clean AlN(10-10) surface, surface Al atom (bonded to 3 N, and to O of the adsorbate; level with the adsorbate-free surface's top heavy atom; Al-N 1.79 to 1.87 Å, Al-adsorbate O 2.02 Å; one of 2 alike) beside reacted dicobalt hexacarbonyl tert-butylacetylene (rearranged), coverage 0.59 per nm²
functional: r²SCAN ΔSCF on r²SCAN+rVV10 geometries
remark: its lab check passed, but had no case like this; other products may be lower
Al 2p3/2 relative binding energy (substrate line set to zero): 0.74 eV
initial-state contribution to the substrate-referenced aluminum 2p3/2 binding-energy shift: 0.63 eV
relaxation contribution to the Al 2p3/2 chemical shift with respect to the substrate peak: 0.11 eV

O monomer on Al(100)
functional: DFT-PBEsol
remark: not checked against measurements; the adatom is metastable, as it's lower once it enters or rearranges the surface; the adatom is partly embedded, or the surface buckles under it
E<sub>ad</sub>, free-atom reference (negative for exothermic adsorption): -7.305 eV

the gas-phase reaction InMe2(NiPr2) → InHMe2 + iPrN=CMe2
functional: transition-state theory on PBE0-D3(BJ)
remark: not checked against measurements
log10 k<sub>uni</sub> (s⁻¹) in the high-pressure limit at 200 °C: 0.0
log10 k<sub>uni</sub> (s⁻¹) in the high-pressure limit at 300 °C: 2.4

β-phase Si<sub>3</sub>N<sub>4</sub> (0001) surface functionalized with NH<sub>2</sub> at 6.0 groups/nm² and NH at 6.0 groups/nm², etch step (*N)2(*NH)SiH + HCl(g) → (*N)2(*NH)SiCl + H2(g) (HCl replacing H), 1.50 nm² cell
functional: HSE06-D3(BJ)//r²SCAN+rVV10
remark: r2SCAN+rVV10 missed its lab check on barriers; a higher saddle may lie on the way; a proton is already shared or passed in the adsorbed state
E(TS) − E(adsorbed reactants): 2.01 eV

(100)-oriented Si<sub>0.5</sub>Ge<sub>0.5</sub> with a 2×1 surface whose dimer atoms each carry one H, etch step (*Si)2(*SiH)GeH → the surface without it + GeH2(g) (GeH2 leaving, with its neighbour's H), at the Ge that starts bonded to H at 1.54, Si at 2.40, Si at 2.41 and Si at 2.44 Å, whose 2.41 Å bond breaks, whose 2.40 Å bond breaks, whose 2.44 Å bond breaks, 1.22 nm² cell
functional: r²SCAN+rVV10
remark: this method missed its lab check on barriers; for the first to leave a perfect terrace; one random arrangement of the alloy; other bonds change too; the products lie above the transition state; the saddle covers only part of the step
overall activation barrier including desorption (largest uphill energy difference from any state to a later one): 5.90 eV

gas-phase dissociation Cu(nacnac)(C2H4) → Cu(nacnac) + C2H4, nacnac: N,N'-dimethyl-2,4-pentanediiminato
functional: B2GP-PLYP-D3(BJ)//ωB97X-D3(BJ)
remark: not checked against measurements
D_0: 1.48 eV

reaction H2* + I* → HI* + H* on Al/Cu-terminated θ-CuAl2(101)
functional: harmonic transition-state theory on rev-vdW-DF2
remark: this method missed its lab check on barriers
log10 of the forward rate constant in s⁻¹ at 200 °C, per site at unit coverages: -2.7
log10 of the forward rate constant in s⁻¹ at 300 °C, per site at unit coverages: -0.6
log10 of the forward rate constant in s⁻¹ at 400 °C, per site at unit coverages: 1.0
lg(k<sub>rev</sub>/s⁻¹) at 300 °C, site-normalised, unit coverages: 12.4

zinc-blende AlP (space group F-43m, No. 216), F interstitial, charge -1, no free-carrier scattering, 1e20 defects/cm³
functional: HSE06 (partly with r²SCAN force constants) + T-matrix and Boltzmann transport
remark: the same calculation in r2SCAN missed its lab check on dopants that give free carriers; the defect's scattering is probably a little low; rough, as an atom is too loosely held to be harmonic
suppression of the phonon thermal conductivity at 300 K: 59 %
increase in thermal resistivity at 300 K: 14 m K/kW

tetragonal O<sub>3</sub>SrTi (space group I4/mcm, No. 140), Ni-for-Ti substitution, charge -1, spin 1/2, about C1 symmetry, nucleus: O with 1 Ti at 1.84 Å, 1 Ni at 2.05 Å and 4 Sr at 2.66 to 2.76 Å, 2.05 Å from the atom with the most spin, mean of 2 alike
functional: DFT-HSE06
remark: some of the distortion may be the host's own
¹⁷O HFC principal value A<sub>ii</sub> (lowest in magnitude): -53.1 MHz
¹⁷O HFC principal value A<sub>ii</sub> (second largest in magnitude): -53.2 MHz
largest-magnitude principal value of the ¹⁷O hyperfine tensor: -87.6 MHz
core correction A<sub>1c</sub> to the ¹⁷O Fermi-contact hyperfine coupling: 8.75 MHz

amorphous indium gallium zinc oxide with an atomic ratio of In:Ga:Zn = 3:1:1, In atom (bonded to 6 O; 3.68 Å from the defect) at an O vacancy (charge 0; the missing O was bonded to 2 In and 2 Zn; nearest metals Zn at 1.4 Å, Zn at 1.5 Å, In at 2.4 Å, In at 2.6 Å and Zn at 3.6 Å)
functional: DFT-r2SCAN
remark: not checked against measurements; a learned potential made the glass; with the core hole its sign may differ
ΔE<sub>B</sub>(In 1s, initial state) with respect to the pristine-film In average: -0.38 eV
initial-state ΔBE(In 1s) vs. the same atom without the defect: 0.08 eV

3R-MoS2 (space group R3m), Li on Mo's site
functional: G0W0 from r²SCAN + r²SCAN+rVV10 relaxation energies
remark: a charge may not be stable; an unsure finite-size correction; not converged with the cell's size; not checked against measurements
(3-/2-) charge transition level above the VBM: 1.44 eV

alpha-quartz SiO2 (space group P3221), Ga on Si's site next to N on O's site, in its lowest form at each charge
functional: DD-r²SCAN
remark: the supercell may bias an open shell's anisotropy; not checked against measurements
lowest eigenvalue of the elastic dipole tensor in charge state 0 (positive for lattice expansion): 0.0 eV
median of the three elastic dipole tensor eigenvalues for the defect with charge 0 (positive when the crystal tends to expand): 2.5 eV
largest principal value of the elastic dipole tensor in charge state 0 (positive for lattice expansion): 7.4 eV

Ge3≡Ge• dangling bond near the GeO<sub>2</sub>/Ge(001) interface, 0.9 Å into the Ge from interface 1, total charge 0, reaction: Ge-H + HCl → Ge-Cl + H2
functional: r²SCAN+rVV10 + transition-state theory with a kT/h prefactor
remark: one path at one site in one model; not checked against measurements
base-10 logarithm of the zero-point-corrected forward rate in s⁻¹ at 125 °C: -7.3
base-10 logarithm of the zero-point-corrected forward rate in s⁻¹ at 400 °C: 1.2
log10 k<sub>r</sub> (s⁻¹, ZPE-corrected, T = 125 °C): 0.5
log10 k<sub>r</sub> (s⁻¹, ZPE-corrected, T = 400 °C): 5.8

cleavage of the Ga–O bond in the Ga(OH)<sub>2</sub>(H<sub>2</sub>O)–OSn(OH)<sub>3</sub> cluster (a model of In, Ga, Zn or Sn oxide, e.g. IGZO or ITO) by aqueous HF, 3 further explicit waters, etchant at 1 mol/L, a path on which the metal first binds the new group
functional: ωB97M-V/SMD//B3LYP-D4
remark: this method missed its lab check; the change with temperature is unreliable; the metal has fewer neighbors than in many solids, so may react far more easily than its film; the metal may hold too few waters; ωB97M-V's barriers on metals are below measured ones; forms with a further bridge, which can be much lower, were left out
Gibbs free energy barrier at 80 °C (largest rise from the reactants or any preceding minimum): 34.3 kJ/mol
log10(k<sub>Eyring</sub>/s⁻¹) per bond at 80 °C with 1 mol/L etchant: 7.8

splitting of surface-bound CH<sub>3</sub>OH into surface-bound CH<sub>2</sub>OH and H on the ruthenium (10-15) surface already carrying 1.8 cyclopentadienyl ligands per square nanometer, 1.69 nm² cell
functional: r²SCAN+rVV10//rev-vdW-DF2
remark: not checked against measurements
ΔE<sub>rxn</sub> (species adsorbed separately): -0.40 eV

C diffusion toward the bulk at the (111) face of Ni in its ferromagnetic state, 2.1 C atoms/nm², from its most stable site on the surface to that up to 2.15 Å deep
functional: RPBE + harmonic transition-state theory on rescaled rev-vdW-DF2 geometries and vibrations
remark: the same calculation in rev-vdW-DF2 missed its lab check
decadic logarithm of the 200 °C rate coefficient in s⁻¹: 5.8
decadic logarithm of the 300 °C rate coefficient in s⁻¹: 7.0
decadic logarithm of the 400 °C rate coefficient in s⁻¹: 7.9

Ti substituting for Ga near the a-Al<sub>2</sub>O<sub>3</sub>/a-InGa<sub>3</sub>Zn<sub>2</sub>O<sub>8</sub> interface, 0.4 Å into the amorphous InGa3Zn2O8 from interface 1, at a site bonded to 4 O
functional: HISS
remark: one site in one model; shallow levels aren't counted
Fermi-level-independent charge state in the band gap of amorphous InGa<sub>3</sub>Zn<sub>2</sub>O<sub>8</sub>: 1 e

baddeleyite (O<sub>2</sub>Zr), Ru-for-Zr substitution, charge 0, spin 1, about C1 symmetry, nucleus: Zr with 7 O at 2.06 to 2.30 Å, 3.34 Å from the atom with the most spin
functional: DFT-HSE06
remark: not checked against measurements
C<sub>Q</sub>(⁹¹Zr): -26.4 MHz
electric field gradient asymmetry parameter: 0.25

P substituting for Si, plus added H, near the SiO<sub>2</sub>/Si(001) interface in structural model 3, 7.7 Å into the Si from interface 1
functional: DFT-HSE06
remark: one site in one model; shallow levels aren't counted; the passivant doesn't stay bonded at the defect; its depth differs with its charge
stable defect charge at E<sub>F</sub> − E<sub>V</sub> = 0, with E<sub>V</sub> that of Si: 2 e
charge state of lowest formation energy at the Si conduction band minimum: 0.00 e

adsorbed Mn monomer at a type-B step (triangular microfacet) on Au(111)
functional: r²SCAN+rVV10
remark: this method missed its lab check on metal adatoms; the adatom is metastable, as it's lower once it enters or rearranges the surface
ΔE<sub>ads</sub> at the bottom of the step, from the free atom (negative for exothermic adsorption): -3.712 eV

Ge(100)-(2×1) with 0.5 ML SH and 0.5 ML H (one of each on every dimer, SH all on one side of the row), band of the Hf-N stretch of N bonded to two C and Hf (mixed with the rock of CH3 bonded to N; symmetric N-C stretch of CH3 bonded to N; 2 modes per cell) at the reacting site after the step S-H* + Hf(NMe2)4 → S-Hf(NMe2)3* + HNMe2, 1.3 nm² cell
functional: rev-vdW-DF2
remark: the product may have lower forms
mean bond length ⟨r⟩ of the stretching bonds: 2.017 angstrom

ordered Hf<sub>0.5</sub>Zr<sub>0.5</sub>O<sub>2</sub> (space group P-1, No. 2), Ar interstitial, an ordered alloy, with the pure elements as reservoirs
functional: DFT-HSE06
remark: a lower state may be missing; not checked against measurements
formation energy ΔE<sub>f</sub> with the Fermi level at the center of the bandgap: 6.80 eV
defect charge state q (E<sub>F</sub> at midgap): 0.00 e
formation energy at the VBM for charge state +2: 3.40 eV
formation energy at the VBM for charge state 0: 6.80 eV

clean InP(110), band of the antisymmetric Hf-Cl stretch of Cl bonded to Hf and In (one mode per cell) at the reacting site after the step HfCl4 → HfCl3* + Cl*, 1.5 nm² cell
functional: r²SCAN+rVV10
remark: noisy force constants; the product may have lower forms
longitudinal interatomic force constant (Cartesian IFC) of the bond: 13.2 eV/Å²

the gas-phase abstraction SiHCl3 + Br → SiCl3 + HBr
functional: ωB97X-D3(BJ)
reacting Si-H bond length in reactant 1: 1.47 angstrom
Mayer bond order of the reacting Si-H bond in the first reactant: 0.94
first reactant's Hirshfeld charge on silicon: 0.35 e